Simulation summary

## Ruddlesden-Popper Sr3Ti2O7 with 1 Hf for Ti in 2 formula units, stress-free, space group C2, the ideal Ruddlesden-Popper cell's axes a ≤ b, single domain at 0 K and fixed strain
LDA results
remark: the same calculation in r2SCAN+rVV10 missed its lab check; the cell is polar, so this may be a frozen ferroelectric's response; its symmetry isn't settled
dielectric constant along b between fields of ±1 MV/cm: 94.2
change in polarization along b on applying 1 MV/cm: 8.26 μC/cm²
stored energy density at 1 MV/cm along the b axis: 3.69 J/cm³

## TiO2 (rutile), (100) film at +3% biaxial strain, space group Pnn2, the ideal rutile cell's axes, single domain at 0 K and fixed strain
LDA results
remark: the same calculation in r2SCAN+rVV10 missed its lab check; the cell is polar, so this may be a frozen ferroelectric's response; undoped rutile TiO2 comes out much too soft
large-signal ε_r (E ⊥ film plane, ±1 MV/cm): 141
P_ind normal to the film (E = 1 MV/cm): 12.37 μC/cm²
stored energy density at an out-of-plane field of 1 MV/cm: 6.50 J/cm³

## perovskite-type SrTiO3, (001) film at -0.5% biaxial strain, space group Cm, pseudocubic axes a ≤ b, single domain at 0 K and fixed strain
PBEsol results
remark: the same calculation in r2SCAN+rVV10 missed its lab check; functionals disagree on whether it's polar; seems to include a switch that may be irreversible; the cell is polar, so this may be a frozen ferroelectric's response; its symmetry isn't settled; omits the quantum motion that keeps real SrTiO3 non-polar
large-signal ε_r (E ⊥ film plane, ±1 MV/cm): 270
electric-field-induced polarisation at 1 MV/cm along the stiffer of the two film-normal directions: 9.50 μC/cm²
volumetric energy storage density (ESD) at 1 MV/cm across the film thickness in the stiffer bias polarity: 4.37 J/cm³

## TiO2 (rutile), (110) film strained 25% of the way to the lattice of SnO2, space group Ima2, the ideal rutile cell's axes a ≤ b, single domain at 0 K and fixed strain
PBEsol results
remark: the same calculation in r2SCAN+rVV10 missed its lab check; functionals disagree on whether it's polar; the field probably drives it into or near another form; the cell is polar, so this may be a frozen ferroelectric's response; undoped rutile TiO2 comes out much too soft
large-signal ε_r (E ⊥ film plane, ±1 MV/cm): 189
P_ind normal to the film (E = 1 MV/cm): 16.69 μC/cm²
stored energy density at an out-of-plane field of 1 MV/cm: 9.68 J/cm³